| compound | space group | experiment | theory | remark | result |
|---|---|---|---|---|---|
| film of tetragonal yttrium disilicide (001) on trigonal CaMg2Bi2(0001) | - | - | r2SCAN+rVV10 with HSE06 band edges | this method failed a lab check: a barrier's change between two metals on one substrate | n-type barrier height 1.08 eV |
| F-43m BP(110) on Pnma SrSnO3(001) | - | - | r2SCAN+rVV10 | - | work of separation 2.72 J m⁻²; shortest film–substrate distance 1.43 Å; interface dipole 1.52 eV |
| tetragonal TiAlN2(001) [rock salt (100)]/fcc gold(111) interface, lattice match 4 | - | - | r2SCAN+rVV10 | - | work of separation 2.29 J m⁻²; shortest film–substrate distance 2.72 Å; contact potential difference Φ(film) − Φ(substrate) -3.57 eV |
| La3ThAs4 | Cmmm | - | r2SCAN | - | crystallographic density D_x 6.79 g cm⁻³; energy relative to the most stable decomposition products 2 meV atom⁻¹; E_coh per atom 5.46 eV/atom; density of states at the Fermi level 0.26 per eV per atom |
| Zr3Ir deposited on a-HfO2 | - | - | r2SCAN | a learned potential made the glass | Φ_m,vac (separated metal slab) 3.41 eV; work of separation W_sep without relaxation 3.61 J m⁻² |
| zinc blende ZnS | - | band gap 3.6 eV (sphalerite) | G0W0 with the Wannier-Mott model (from r2SCAN) | with the binding by the Wannier-Mott model | calculated optical energy gap from BSE on top of G0W0 3.68 eV; lowest G₀W₀-BSE excitation energy at Q = 0 3.68 eV |
| aluminum on top of germanium(110) | - | - | r2SCAN | - | interfacial energy σ 0.852 J m⁻² |
| cubic ruthenium aluminide (100)/kesterite Cu2ZnGeTe4(001) interface | - | - | r2SCAN+rVV10 | this method failed a lab check: work of separation | work of separation 3.91 J m⁻² |
| F-43m BAs(110) on R-3c Ga2O3(01-12) | - | - | r2SCAN+rVV10 | - | work of separation 1.77 J m⁻²; shortest film–substrate distance 1.40 Å; interface dipole 2.03 eV |
| C2/c Y2GeO5(10-1) on P21/c ZrO2(11-1) | - | - | r2SCAN+rVV10 | - | work of separation 1.55 J m⁻²; shortest film–substrate distance 1.95 Å; interface dipole -0.276 eV |
| cubic sodium chloride (100)/tetragonal Sr3Ti2O7(001) stack, lattice match 2 | - | - | r2SCAN+rVV10 with HSE06 band edges | - | valence-band offset (film minus the substrate) -2.56 eV; conduction-band offset (film minus the substrate) 0.673 eV |
| tetragonal barium titanate (100)/orthorhombic PbBi2S4(001) interface | - | - | r2SCAN+rVV10 | - | work of separation 0.958 J m⁻²; shortest film–substrate distance 2.51 Å; interface dipole -0.229 eV |
| tetragonal Sr2ZnN2(001)/kesterite CZTS(100) interface | - | - | r2SCAN+rVV10 | - | work of separation 0.949 J m⁻²; shortest film–substrate distance 2.92 Å; interface dipole -3.29 eV |
| rock-salt terbium arsenide (100)/cubic lanthanum nitride (100) interface | - | - | r2SCAN+rVV10 | this method failed a lab check: work of separation | work of separation 0.790 J m⁻² |
| Ca3Mo deposited on a-Al2O3 | - | - | r2SCAN | a learned potential made the glass | Φ_m,vac (separated metal slab) 2.78 eV |
| ML platinum disulfide on a molybdenum(110) electrode | - | - | r2SCAN+rVV10 with HSE06 band edges | the sheet didn't stay whole; this method failed a lab check: a barrier's change between two contacts, against spectra | n-type barrier height 1.25 eV; p-type barrier height 1.40 eV |